First-principles data

| formula | space group | method | net magnetic moment μ [μB per atom] |
|---|---|---|---|
| KCsGe2Cl6 | Fm-3m, #225 | r2SCAN+rVV10 | 0.00 |
| Co2Ti2Si | Immm, #71 | r²SCAN | 0.00 |
| Zn2I3Br | C2, #5 | r2SCAN+rVV10 | 0.00 |
| Cs2S3 (dicesium trisulfide) | Cmc2_1, #36 | GGA-PBE | 0.00 |
| Cd2CaAsP | P2/m, #10 | HSEsol | 0.00 |
| Ni2MnCaP2 | P-3m1, #164 | r²SCAN | 0.65 |
| CdRh2La2H5 | P4/mbm, #127 | r2SCAN+D4 | 0.00 |
| FePb2LiO4 | C2, #5 | r2SCAN+U | 0.00 |